With Boltzmann equation in r2SCAN+U, we obtain for spinel Fe₂MnO₄ [#227] a relative contribution of phonon coherences to the lattice thermal conductivity at 300 K (BTE, r2SCAN+U) of 3.04 % and a mean relative phonon linewidth at 300 K (BTE, r2SCAN+U) of 1.94 %. With Boltzmann equation in r2SCAN+U, we obtain for Bi2MnPdO6 [C2/c] a relative contribution of phonon coherences to the lattice thermal conductivity at 300 K (BTE, r2SCAN+U) of 16.46 % and a mean relative phonon linewidth at 300 K (BTE, r2SCAN+U) of 3.78 %. With Boltzmann equation in r2SCAN+U, we obtain for Na₄Ni₅O₁₀ [#2] a relative contribution of phonon coherences to the lattice thermal conductivity at 300 K (BTE, r2SCAN+U) of 6.02 % and a mean relative phonon linewidth at 300 K (BTE, r2SCAN+U) of 1.33 %. With Boltzmann equation in r2SCAN+U+rVV10, we obtain for Ba₂CuO₄Sc [#123] a relative contribution of phonon coherences to the lattice thermal conductivity at 300 K (BTE, r2SCAN+U) of 6.07 %, a lattice thermal conductivity along the least conductive direction at 300 K (BTE, r2SCAN+U) of 3.68 W/m-K, a lattice thermal conductivity anisotropy κ_max/κ_min at 300 K (r2SCAN+U, BTE) of 1.30, a mean relative phonon linewidth at 300 K (BTE, r2SCAN+U) of 3.59 % and a directionally averaged κ_L at 300 K (BTE, r2SCAN+U) of 4.42 W/m-K. With Boltzmann equation in r2SCAN+U, we obtain for FGdMoO₄ [#14] a relative contribution of phonon coherences to the lattice thermal conductivity at 300 K (BTE, r2SCAN+U) of 17.00 % and a mean relative phonon linewidth at 300 K (BTE, r2SCAN+U) of 3.40 %. With Boltzmann equation in r2SCAN+U, we obtain for Cr₃O₂₄Ta₈ [#25] a relative contribution of phonon coherences to the lattice thermal conductivity at 300 K (BTE, r2SCAN+U) of 9.94 % and a mean relative phonon linewidth at 300 K (BTE, r2SCAN+U) of 2.10 %. With Boltzmann equation in r2SCAN+U, we obtain for FeTi2O2(PO4)2 [P21/c] a relative contribution of phonon coherences to the lattice thermal conductivity at 300 K (BTE, r2SCAN+U) of 18.00 % and a mean relative phonon linewidth at 300 K (BTE, r2SCAN+U) of 2.20 %. Calculations on Ca3Ni2Ge3O12 [C2/c] with Boltzmann equation in r2SCAN+U yield a relative contribution of phonon coherences to the lattice thermal conductivity at 300 K (BTE, r2SCAN+U) of 20.55 % and a mean relative phonon linewidth at 300 K (BTE, r2SCAN+U) of 1.75 %. Calculations on brannerite-type MnO₆V₂ [#12] with Boltzmann equation in r2SCAN+U yield a relative contribution of phonon coherences to the lattice thermal conductivity at 300 K (BTE, r2SCAN+U) of 12.30 % and a mean relative phonon linewidth at 300 K (BTE, r2SCAN+U) of 3.39 %. With Boltzmann equation in r2SCAN+U, we obtain for Cr₃O₈P₂ [#14] a relative contribution of phonon coherences to the lattice thermal conductivity at 300 K (BTE, r2SCAN+U) of 6.27 % and a mean relative phonon linewidth at 300 K (r2SCAN+U) of 1.5 %. Calculations on CuO₆V₂ [#2] with Boltzmann equation in r2SCAN+U yield a relative contribution of phonon coherences to the lattice thermal conductivity at 300 K (BTE, r2SCAN+U) of 8.00 % and a mean relative phonon linewidth at 300 K (BTE, r2SCAN+U) of 2.80 %. Calculations on Cu₅O₁₀V₂ [#14] with Boltzmann equation in r2SCAN+U yield a relative contribution of phonon coherences to the lattice thermal conductivity at 300 K (BTE, r2SCAN+U) of 48.65 % and a mean relative phonon linewidth at 300 K (r2SCAN+U) of 3.8 %. With Boltzmann equation in r2SCAN+U, we obtain for Ba₂MnO₆Te [#225] a relative contribution of phonon coherences to the lattice thermal conductivity at 300 K (BTE, r2SCAN+U) of 3.35 % and a mean relative phonon linewidth at 300 K (BTE, r2SCAN+U) of 1.50 %. With Boltzmann equation in r2SCAN+U, we obtain for Al₆B₄Cu₂O₁₇ [#8] a relative contribution of phonon coherences to the lattice thermal conductivity at 300 K (BTE, r2SCAN+U) of 13.48 % and a mean relative phonon linewidth at 300 K (BTE, r2SCAN+U) of 2.11 %. With Boltzmann equation in r2SCAN+U, we obtain for Ni2SiO4 [Pnma] a relative contribution of phonon coherences to the lattice thermal conductivity at 300 K (BTE, r2SCAN+U) of 3.04 % and a mean relative phonon linewidth at 300 K (BTE, r2SCAN+U) of 1.27 %. Calculations on AsCrO₆Sc [#9] with Boltzmann equation in r2SCAN+U yield a relative contribution of phonon coherences to the lattice thermal conductivity at 300 K (BTE, r2SCAN+U) of 4.04 % and a mean relative phonon linewidth at 300 K (r2SCAN+U) of 1.2 %. Calculations on Cu₃MgO₁₄V₄ [#1] with Boltzmann equation in r2SCAN+U yield a relative contribution of phonon coherences to the lattice thermal conductivity at 300 K (BTE, r2SCAN+U) of 42.56 % and a mean relative phonon linewidth at 300 K (BTE, r2SCAN+U) of 5.03 %. With Boltzmann equation in r2SCAN+U, we obtain for Pr2MnZrO6 [P21/c] a relative contribution of phonon coherences to the lattice thermal conductivity at 300 K (BTE, r2SCAN+U) of 15.00 % and a mean relative phonon linewidth at 300 K (r2SCAN+U) of 3.5 %. Calculations on Cr₂O₅P [#15] with Boltzmann equation in r2SCAN+U yield a relative contribution of phonon coherences to the lattice thermal conductivity at 300 K (BTE, r2SCAN+U) of 7.00 % and a mean relative phonon linewidth at 300 K (BTE, r2SCAN+U) of 1.80 %. With Boltzmann equation in r2SCAN+U, we obtain for Bi₃LaNi₄O₁₂ [#1] a relative contribution of phonon coherences to the lattice thermal conductivity at 300 K (BTE, r2SCAN+U) of 20.35 % and a mean relative phonon linewidth at 300 K (BTE, r2SCAN+U) of 2.81 %. With Boltzmann equation in r2SCAN+U, we obtain for α-Cu3V2O8 [P-1] a relative contribution of phonon coherences to the lattice thermal conductivity at 300 K (BTE, r2SCAN+U) of 15.01 % and a mean relative phonon linewidth at 300 K (BTE, r2SCAN+U) of 3.93 %. With Boltzmann equation in r2SCAN+U, we obtain for CsCu3O2 [P-3m1] a relative contribution of phonon coherences to the lattice thermal conductivity at 300 K (BTE, r2SCAN+U) of 12.28 %, a lattice thermal conductivity anisotropy κ_max/κ_min at 300 K (r2SCAN+U, BTE) of 3.32, a lattice thermal conductivity along the least conductive direction at 300 K (BTE, r2SCAN+U) of 0.50 W/m-K, a mean relative phonon linewidth at 300 K (BTE, r2SCAN+U) of 3.95 % and a κ_l,avg at T = 300 K from r²SCAN+U of 1.27 W/m-K. Calculations on YCrO3 [Pnma] with Boltzmann equation in r2SCAN+U yield a relative contribution of phonon coherences to the lattice thermal conductivity at 300 K (BTE, r2SCAN+U) of 4.00 % and a mean relative phonon linewidth at 300 K (r2SCAN+U) of 1.4 %. Calculations on CaF₂O₈P₂V₂ [#5] with Boltzmann equation in r2SCAN+U yield a relative contribution of phonon coherences to the lattice thermal conductivity at 300 K (BTE, r2SCAN+U) of 34.83 % and a mean relative phonon linewidth at 300 K (BTE, r2SCAN+U) of 7.03 %.